First-principles data

We ran WC on KInAu2I4 (I222) and found that its volume is 34.2 Å³/atom.

When NaCuF3 (Pnma) is calculated with DFT (PBEsol) (remark: doubtful: it relaxed to a cell whose proportions differ from the given one's by over 8%), the largest spin moment on one atom is 0.740 μB.

When Cs4MgAs2 (No. 166) is calculated with DFT (PBEsol), the formation energy is -0.40 eV/atom.

When InAs (indium monoarsenide) (No. 136) is calculated with hybrid DFT (HSE06), the calculated widest gap near the Fermi level is 0.481 eV and the calculated gap between filled and empty levels is 0.481 eV. In the lab, InAs (zincblende, F-43m) shows a band gap of 0.35 eV (300 K).

When SrNiSi2 (R3m) is calculated with hybrid DFT (HSE06) (remark: doubtful: it includes the strain energy of another functional's geometry), the formation energy is -0.50 eV/atom.

When a (001) film of MoCoNi2 (film thickness ca. 8 Å, {0001} surface in the underlying hexagonal setting, Ag substitution at the outermost Co positions) is calculated with DFT (r2SCAN), the calculated band gap is 0.00 eV.

We ran DFT (r2SCAN) on Ru on the Co site (Ru_Co) (next to 8 Co and 4 Cu) in Co5NiCu2 (No. 25) (substitution level 1/20) (remark: doubtful) and found that its net spin moment of the cell is 39.11 μB.

We ran HSE12s on NiAlGe (No. 216) and found that its density of states within about 0.4 eV of the Fermi level is 0.264 states/eV per atom.